Relaxed structures from a DFT study of P on Si's site next to interstitial H in SiC (F-43m); 3C polytype

They can include metastable forms, forms that only their symmetry keeps from distorting, and reference structures, such as a clean host or a free molecule. Many lattices were held, and may come from another functional. Learned potentials proposed many of the starting structures, and made any amorphous part.

A supercell with the defect (108 C, 1 H, 1 P and 107 Si atoms, charge +1, net moment 1 μB), relaxed in HSE06:
217
Lattice="0 13.0701 0 -13.0701 0 0 0 0 13.0701" pbc="T T T"
Si -8.711 0.004 0.003
Si -10.834 2.236 0.016
Si -6.536 2.18 0
Si -2.185 2.18 0.022
Si -13.066 4.359 0.003
Si -8.694 4.376 0.003
Si -4.355 4.353 0.001
Si -10.89 6.534 0
Si -6.533 6.537 -0.001
Si -8.717 8.715 0.001
Si -10.891 10.886 0.022
H -12.445 0.625 0.632
C -7.624 1.093 1.092
C -3.271 1.085 1.084
C -9.765 3.306 1.105
C -5.444 3.267 1.089
C -1.079 3.261 1.094
C -11.978 5.446 1.092
C -3.266 5.442 1.088
C -7.613 5.457 1.092
C -9.803 7.626 1.089
C -5.448 7.622 1.089
C -1.091 7.621 1.088
C -11.985 9.8 1.084
C -7.628 9.804 1.088
C -3.285 9.785 1.087
C -9.809 11.991 1.094
C -5.449 11.98 1.088
C -1.115 11.956 1.054
C -11.813 1.257 1.258
Si -10.833 0.016 2.237
Si -6.536 0.001 2.18
Si -2.185 0.023 2.179
Si -13.054 2.237 2.237
Si -8.695 2.192 2.192
Si -4.361 2.182 2.182
Si -10.878 4.375 2.192
Si -6.529 4.363 2.182
Si -2.179 4.358 2.182
Si -8.707 6.541 2.182
Si -4.356 6.535 2.178
Si 0 6.534 2.18
Si -10.888 8.709 2.182
Si -6.535 8.714 2.178
Si -2.18 8.708 2.175
Si -13.047 10.885 2.179
Si -8.712 10.891 2.182
Si -4.362 10.89 2.175
C -9.764 1.105 3.306
C -5.445 1.089 3.267
C -1.08 1.094 3.261
C -11.965 3.306 3.306
C -7.612 3.277 3.276
C -3.267 3.267 3.266
C -5.441 5.449 3.269
C -1.088 5.446 3.269
C -9.793 5.458 3.276
C -11.981 7.626 3.267
C -7.621 7.629 3.269
C -3.266 7.625 3.266
C -9.803 9.803 3.266
C -5.445 9.804 3.265
C -1.089 9.814 3.253
C -11.976 11.991 3.261
C -7.624 11.982 3.269
C -3.257 11.981 3.253
Si -13.066 0.004 4.359
Si -8.693 0.004 4.376
Si -4.355 0.001 4.353
Si -10.878 2.192 4.375
Si -6.529 2.182 4.363
Si -2.179 2.182 4.358
Si -13.066 4.377 4.376
Si -8.706 4.364 4.364
Si -4.356 4.359 4.359
Si -10.888 6.541 4.363
Si -6.532 6.538 4.358
Si -2.18 6.535 4.355
Si -8.711 8.714 4.359
Si -4.357 8.713 4.354
Si 0.001 8.715 4.353
Si -10.888 10.891 4.358
Si -6.535 10.891 4.355
Si -2.176 10.894 4.353
C -11.978 1.093 5.445
C -3.266 1.089 5.442
C -5.441 3.27 5.449
C -1.088 3.269 5.446
C -3.266 5.446 5.445
C -9.8 7.629 5.449
C -5.444 7.626 5.445
C -1.09 7.626 5.44
C -11.981 9.804 5.442
C -7.624 9.804 5.445
C -3.267 9.803 5.439
C -9.801 11.982 5.446
C -5.444 11.98 5.44
C -1.088 11.982 5.441
C -7.613 1.093 5.457
C -9.793 3.277 5.458
C -11.977 5.458 5.457
C -7.62 5.451 5.45
Si -10.89 0.001 6.534
Si -6.532 0 6.537
Si -8.707 2.182 6.541
Si -4.356 2.179 6.535
Si 0.001 2.18 6.534
Si -10.888 4.363 6.541
Si -6.532 4.359 6.537
Si -2.179 4.356 6.535
Si -8.711 6.538 6.537
Si -4.358 6.534 6.533
Si 0 6.538 6.537
Si -10.892 8.714 6.535
Si -6.537 8.712 6.533
Si -2.182 8.709 6.528
Si -8.714 10.891 6.535
Si -4.361 10.888 6.528
Si -0.001 10.89 6.531
Si -2.18 13.069 6.531
C -9.803 1.089 7.625
C -5.448 1.09 7.622
C -1.091 1.088 7.621
C -11.981 3.267 7.625
C -7.621 3.27 7.629
C -3.266 3.266 7.625
C -9.8 5.449 7.629
C -5.444 5.445 7.626
C -1.09 5.441 7.625
C -11.98 7.622 7.622
C -7.625 7.626 7.626
C -3.269 7.621 7.621
C -9.804 9.804 7.625
C -5.449 9.801 7.621
C -1.092 9.796 7.615
C -11.982 11.98 7.621
C -7.629 11.98 7.625
C -3.274 11.978 7.615
Si -8.717 0.001 8.715
Si -10.888 2.182 8.708
Si -6.535 2.179 8.714
Si -2.18 2.175 8.708
Si -8.711 4.359 8.714
Si -4.357 4.354 8.713
Si 0.001 4.353 8.715
Si -10.892 6.535 8.714
Si -6.537 6.534 8.712
Si -2.182 6.528 8.709
Si -8.716 8.713 8.713
Si -4.364 8.706 8.706
Si -0.006 8.699 8.699
Si -10.895 10.89 8.708
Si -6.542 10.888 8.709
Si -2.193 10.877 8.69
Si -4.371 13.064 8.699
Si -0.004 13.066 8.698
C -11.985 1.085 9.799
C -7.627 1.089 9.804
C -3.285 1.087 9.785
C -9.803 3.267 9.803
C -5.445 3.266 9.804
C -1.089 3.253 9.813
C -11.981 5.443 9.804
C -7.624 5.446 9.804
C -3.267 5.439 9.803
C -9.804 7.625 9.804
C -5.449 7.621 9.801
C -1.092 7.615 9.796
C -11.983 9.785 9.785
C -7.631 9.803 9.803
C -3.275 9.795 9.795
C -9.817 11.982 9.813
C -5.455 11.978 9.796
C -1.102 11.968 9.775
Si -0.038 10.836 10.836
Si -2.234 13.032 10.836
Si -10.89 0.023 10.885
Si -13.047 2.18 10.885
Si -8.712 2.182 10.89
Si -4.362 2.175 10.89
Si -10.888 4.358 10.89
Si -6.535 4.356 10.89
Si -2.176 4.353 10.894
Si -8.715 6.535 10.89
Si -4.361 6.528 10.888
Si -0.001 6.531 10.89
Si -10.895 8.708 10.89
Si -6.542 8.709 10.888
Si -2.193 8.691 10.876
Si -8.717 10.894 10.894
Si -4.38 10.877 10.877
Si -6.539 13.069 10.89
C -9.809 1.094 11.99
C -5.449 1.088 11.979
C -1.114 1.055 11.955
C -11.976 3.261 11.99
C -7.624 3.269 11.982
C -3.256 3.253 11.981
C -9.801 5.446 11.982
C -5.444 5.441 11.98
C -1.088 5.442 11.982
C -11.982 7.621 11.979
C -7.629 7.626 11.98
C -3.274 7.615 11.978
C -9.817 9.814 11.981
C -5.455 9.796 11.978
C -1.102 9.776 11.968
C -12.016 11.956 11.955
C -7.629 11.982 11.982
C -3.294 11.968 11.968
P -0.368 12.702 12.701
Si -2.234 10.836 13.032
Si -2.18 6.531 13.068
Si -4.371 8.699 13.063
Si -0.004 8.699 13.065
Si -6.539 10.89 13.068
Si -4.371 13.066 13.065
